Task: estimate the r2SCAN result for Ta diffusion along the coincidence-site-lattice interface between Ru(0001) and N-terminated TiN(111) (16:13 lattice match, 13.9° rotation, strains of 0.3% and 0.3% in TiN) (remark: this method missed its lab check; an idealized interface).
Answer: segregation energy referenced to the solute's lowest-energy site in bulk Ru (negative values favor segregation) -1.79 eV

Task: estimate the RPBE result for F diffusion along the (10-12)[1-210] symmetric tilt grain boundary in hcp Ru (remark: the same calculation in r2SCAN missed its lab check).
Answer: segregation energy referenced to the solute's lowest-energy site in bulk Ru (negative values favor segregation) -1.03 eV

Q: What does RPBE+D4 give for Cu diffusion along the coincidence interface of Ru(0001) with two sheets of graphene (cell matching 13:16, misorientation 13.9°, strain on graphene -1%/-1%) (remark: the same calculation in r2SCAN missed its lab check; an idealized interface; its electronic state is unsure; its dispersion energy is unsure)?
A: The segregation energy referenced to the solute's lowest-energy site in bulk Ru (negative values favor segregation) is -1.02 eV.

Q: What does r2SCAN give for B diffusion along the coincidence interface of Ru(0001) with Si-terminated 3C-SiC(111) (matched at 4:3 surface cells, rotated by 30°, SiC strained by 1.4% and 1.4%) (remark: this method missed its lab check; an idealized interface)?
A: The segregation energy referenced to the solute's lowest-energy site in bulk Ru (negative values favor segregation) is -1.45 eV.